Simulation summary

compound, space group, functional, result
Ag₂GaZn₄, "C2/m, no. 12", r2SCAN, imaginary part of the interband dielectric function at 0.5 eV 52; imaginary part of the interband dielectric function at 0.75 eV 33; imaginary part of the interband dielectric function at 1 eV 30; imaginary part of the interband dielectric function at 1.25 eV 41; imaginary part of the interband dielectric function at 1.5 eV 40; imaginary part of the interband dielectric function at 2 eV 28
Hf₂ScZr₇, "Immm, no. 71", r2SCAN, imaginary part of the interband dielectric function at 0.5 eV 89; imaginary part of the interband dielectric function at 0.75 eV 56; imaginary part of the interband dielectric function at 1 eV 36; imaginary part of the interband dielectric function at 1.25 eV 31; imaginary part of the interband dielectric function at 1.5 eV 28; imaginary part of the interband dielectric function at 2 eV 23
InMg₃Zn₂, "P4/mmm, no. 123", r2SCAN, imaginary part of the interband dielectric function at 0.5 eV 84; imaginary part of the interband dielectric function at 0.75 eV 49; imaginary part of the interband dielectric function at 1 eV 43; imaginary part of the interband dielectric function at 1.25 eV 26; imaginary part of the interband dielectric function at 1.5 eV 15; imaginary part of the interband dielectric function at 2 eV 15
Ba₂Ir₁₂Si₇, "P-6, no. 174", r2SCAN, imaginary part of the interband dielectric function at 3 eV 15; imaginary part of the interband dielectric function at 5 eV 7.8
Ag₂Br₇Cs₂Rb, "I4/mmm, no. 139", r2SCAN+rVV10, imaginary part of the interband dielectric function at 0.5 eV 6.7; imaginary part of the interband dielectric function at 0.75 eV 6.1; imaginary part of the interband dielectric function at 1 eV 6.7; imaginary part of the interband dielectric function at 1.25 eV 5.8; imaginary part of the interband dielectric function at 1.5 eV 2.7; imaginary part of the interband dielectric function at 2 eV 0.98
Mg3Ir3CuGa2, P-62m, r2SCAN, imaginary part of the interband dielectric function at 3 eV 12; imaginary part of the interband dielectric function at 5 eV 10
CoV₅, "Cmmm, no. 65", r2SCAN, imaginary part of the interband dielectric function at 3 eV 25; imaginary part of the interband dielectric function at 5 eV 9.2
AsPS₂Y₄, "P2/m, no. 10", r2SCAN, imaginary part of the interband dielectric function at 3 eV 5.4; imaginary part of the interband dielectric function at 5 eV 7.3
RhScZr, "Cmcm, no. 63", r2SCAN, imaginary part of the interband dielectric function at 0.5 eV 67; imaginary part of the interband dielectric function at 0.75 eV 53; imaginary part of the interband dielectric function at 1 eV 39; imaginary part of the interband dielectric function at 1.25 eV 37; imaginary part of the interband dielectric function at 1.5 eV 31; imaginary part of the interband dielectric function at 2 eV 20
FeRh₂Si, "P4/mmm, no. 123", r2SCAN, imaginary part of the interband dielectric function at 0.5 eV 13; imaginary part of the interband dielectric function at 0.75 eV 13; imaginary part of the interband dielectric function at 1 eV 17; imaginary part of the interband dielectric function at 1.25 eV 22; imaginary part of the interband dielectric function at 1.5 eV 24; imaginary part of the interband dielectric function at 2 eV 18
FeRuRhGa, F-43m, r2SCAN, imaginary part of the interband dielectric function at 0.5 eV 23; imaginary part of the interband dielectric function at 0.75 eV 16; imaginary part of the interband dielectric function at 1 eV 13; imaginary part of the interband dielectric function at 1.25 eV 13; imaginary part of the interband dielectric function at 1.5 eV 23; imaginary part of the interband dielectric function at 2 eV 32
Al₃CuHf₃Rh₂, "P-62m, no. 189", r2SCAN, imaginary part of the interband dielectric function at 3 eV 16; imaginary part of the interband dielectric function at 5 eV 11
Ag₂GaSc, "F-43m, no. 216", r2SCAN, imaginary part of the interband dielectric function at 3 eV 8.8; imaginary part of the interband dielectric function at 5 eV 8.3
Bi₂Si₂Zr₅, "Cmce, no. 64", r2SCAN, imaginary part of the interband dielectric function at 0.5 eV 53; imaginary part of the interband dielectric function at 0.75 eV 50; imaginary part of the interband dielectric function at 1 eV 38; imaginary part of the interband dielectric function at 1.25 eV 27; imaginary part of the interband dielectric function at 1.5 eV 22; imaginary part of the interband dielectric function at 2 eV 16
Pd₄Y, "Imma, no. 74", r2SCAN, imaginary part of the interband dielectric function at 3 eV 14; imaginary part of the interband dielectric function at 5 eV 7.5
ScHfCo2Al4, Amm2, r2SCAN, imaginary part of the interband dielectric function at 0.5 eV 50; imaginary part of the interband dielectric function at 0.75 eV 34; imaginary part of the interband dielectric function at 1 eV 26; imaginary part of the interband dielectric function at 1.25 eV 27; imaginary part of the interband dielectric function at 1.5 eV 25; imaginary part of the interband dielectric function at 2 eV 20
CFeMgY₂, "P4/mmm, no. 123", r2SCAN, imaginary part of the interband dielectric function at 3 eV 11; imaginary part of the interband dielectric function at 5 eV 5.2
Nb6W2Mo, C2/m, r2SCAN, imaginary part of the interband dielectric function at 3 eV 19; imaginary part of the interband dielectric function at 5 eV 23
Au₂In₂Pd₃, "R-3m, no. 166", r2SCAN, imaginary part of the interband dielectric function at 0.5 eV 78; imaginary part of the interband dielectric function at 0.75 eV 39; imaginary part of the interband dielectric function at 1 eV 17; imaginary part of the interband dielectric function at 1.25 eV 8.5; imaginary part of the interband dielectric function at 1.5 eV 6.3; imaginary part of the interband dielectric function at 2 eV 8.7
CIr₂La₂Si₂, "C2/m, no. 12", r2SCAN, imaginary part of the interband dielectric function at 3 eV 12; imaginary part of the interband dielectric function at 5 eV 9.1
Ca2Ag4Al3, Cmce, r2SCAN, imaginary part of the interband dielectric function at 0.5 eV 113; imaginary part of the interband dielectric function at 0.75 eV 70; imaginary part of the interband dielectric function at 1 eV 48; imaginary part of the interband dielectric function at 1.25 eV 33; imaginary part of the interband dielectric function at 1.5 eV 24; imaginary part of the interband dielectric function at 2 eV 13
NbIrGa, P-6m2, r2SCAN, imaginary part of the interband dielectric function at 0.5 eV 19; imaginary part of the interband dielectric function at 0.75 eV 4.8; imaginary part of the interband dielectric function at 1 eV 2.7; imaginary part of the interband dielectric function at 1.25 eV 5.4; imaginary part of the interband dielectric function at 1.5 eV 13; imaginary part of the interband dielectric function at 2 eV 22
Ag₄CuGa₇, "P-3m1, no. 164", r2SCAN, imaginary part of the interband dielectric function at 3 eV 8.0; imaginary part of the interband dielectric function at 5 eV 3.6
AuTa₂Zn, "P4mm, no. 99", r2SCAN, imaginary part of the interband dielectric function at 3 eV 14; imaginary part of the interband dielectric function at 5 eV 13